DFT-r2SCAN gives Li6SrHf2Zr2N8 (R-3m) a cell volume per atom of 10.9 Å^3/atom.